Simulation summary

LAK on r2SCAN geometries gives an In atom (bonded to 5 O; to 6 O without the defect; 2.20 Å from the defect) at an O vacancy (charge +2; the missing O was bonded to 1 In, 1 Ga and 1 Zn; nearest metals In at 2.2 Å, Ga at 2.4 Å, Zn at 2.7 Å, Zn at 2.8 Å and In at 3.2 Å) in amorphous-phase InGaZnO4 (remark: such values missed their lab check, which had only other elements; a learned potential made the glass) a C_Q(¹¹⁵In) of 188 MHz.